Formula  System  Functional  Remark  Mean energy of the third-lowest majority-spin Ce f level in the conduction band (above the valence band edge) [eV]  Bottom of the third-lowest majority-spin Ce f level in the conduction band (above the valence band edge) [eV]  Top of the third-lowest majority-spin Ce f level in the conduction band (above the valence band edge) [eV]  Filling of the third-lowest majority-spin Ce f level in the conduction band [%]  Share on Ce of the third-lowest majority-spin Ce f level in the conduction band [%]
InGaZnO₄:Ce (R3m, 11.1% substitution on the Ga site, [Ce] = 1.4×10²¹ cm⁻³)  crystalline, Ga and Zn in distinct layers, ordered neutral dopants, lattice constants fixed at pristine r2SCAN values, SOC neglected  TASK on r²SCAN geometries  not checked against measurements; dopant states pin the Fermi level, so the carrier count is an estimate  4.90  4.89  4.91  0.0  97
InGaZnO4 (R3m) with Ce on 25% of the Ga sites (3.1×10²¹ cm⁻³)  crystal with Ga and Zn in separate layers, periodic array of neutral dopants, at the undoped r2SCAN lattice, no spin-orbit coupling  r2SCAN meta-GGA  not checked against measurements; its carriers are neither clearly free nor bound  4.80  4.77  4.87  0.0  97